DFT results

Ti2CAs (P63/mmc) by AM05 → density of states within about 0.4 eV of the Fermi energy 0.529 states/eV per atom
LuYCaO₄ (Cmc2₁, orthorhombic) by DFT-PBEsol → hole effective mass (harmonic mean over directions) 1.361 m0, formation energy referenced to the Cmcm phases of CaLu₂O₄ and CaY₂O₄ 0.722 meV/atom
VBaS₃, (110)-oriented slab, ca. 11 Å thick, outermost sulfur exchanged for tellurium by SOGGA → magnetic moment per atom 0.1 μB per atom
NiCo₂Ru₃ (P3m1, trigonal) by DFT-r2SCAN → V/N 12 Å3/atom
Zr₃Al₂Zn₃N₈ (Cm, monoclinic), P_N (site 5 of 6), 1 of 16 replaced by DFT-r2SCAN → unit-cell edge length a 11.36 Å, lattice constant b 6.968 Å, c-axis length 5.349 Å, average distance from the dopant site to its 4 nearest neighbors 2.275 Å, lattice volume change on a per-atom basis 2.944 %
Co₈Ir (I4/mmm, tetragonal), (001) face, 7.0 Å thin film by DFT-HSE06 → calculated band gap 0.0 eV
Ca2ScRh7P3 (I-4m2), neutral Ca vacancy, 26-atom cell by DFT (LDA) → density of states within about 0.4 eV of the Fermi energy 0.702 states/eV per atom
RbMg4Sb3 (R-3m), neutral Sb vacancy (8-fold site), 32-atom cell, from the pure elements by DFT-r2SCAN → formation enthalpy 3.4 eV
Mo4Pd7Pt (C2) by DFT-r2SCAN → formation energy from the elements -0.1 eV atom⁻¹
Ta2Nb4CN5 (Pmm2), Sb substituting for Ta (next to 6 N), 1 in 8 by PET-OMAD-S (machine-learned potential) → energy of substitution 5.4 eV
ZrF4 (I41/amd), Sb substituting for Zr, 1 in 8 by DFT (LDA) (remark: doubtful: it includes the strain energy of another functional's geometry) → energy of substitution 8.7 eV
A15 AuNb₃, W_Nb, 1 of 24 replaced by PET-OMAD-S (machine-learned potential) → energy of substitution 0.7 eV
Ta2O5 (Cmmm), Re substituting for Ta, 1 in 8 by SCAN+rVV10 (remark: doubtful: it includes the strain energy of another functional's geometry) → energy of substitution 6.2 eV
TaNbSn4 (I422) by DFT-r2SCAN → V/N 22 Å3/atom
Zr₂S₃ (R3̄, rhombohedral), (112̄0) face, 6.1 Å thin film by DFT-r2SCAN → vacuum work function 4.4 eV
Sc4ZrN4 (I4/m), In substituting for Sc, 1 in 16 by HSEsol+SOC → density of states within about 0.4 eV of the Fermi energy 0.286 states/eV per atom
L12 NiFe₃, (111) face, 6.0 Å thin film by DFT-PBEsol → density of states within about 0.2 eV of the Fermi energy 1.175 states/eV per atom, spin polarization ratio near the Fermi energy -54.68 %, maximum local spin moment 2.605 Bohr magnetons
WCaO₄ (P2/c, monoclinic), (010) face, 17.3 Å thin film by DFT-HSE06 → calculated band gap 5.2 eV
YCaSe₂ (P4/mmm, tetragonal) by DFT-r2SCAN → formation energy from the elements -2.2 eV atom⁻¹
AuRbC₂ (P4/mmm, tetragonal), (110) face, 12.6 Å thin film by DFT-HSE06 → surface energy per unit area 0.1 J m-2
Pt₃TeS₄Se (R3, rhombohedral), nanosheet, layer number N = 1 by DFT (LDA) (remark: doubtful) → ionization potential 5.7 eV
Cr₅W₄ (I4/mmm, tetragonal) by TM → density of states within about 0.4 eV of the Fermi energy 0.702 states/eV per atom
Ag₃KTe₂ (C2/m, monoclinic), (110) face, 8.6 Å thin film by TM → calculated band gap 1.1 eV
MgCdTe2 (Cm), (010) surface, 11.4 Å film by PET-OMAD-S+D3(BJ) (machine-learned potential) → surface energy per unit area 0.5 J m-2